Computed values

r²SCAN gives P 2p core-level photoemission in zinc blende aluminum phosphide (F-43m) (reference: CoP, in space group 62) a binding energy relative to the valence band maximum of 127.20 eV, a BE shift of -2.30 eV, an initial-state contribution to the core-level shift of -3.10 eV and a final-state screening contribution to the chemical shift of 0.80 eV.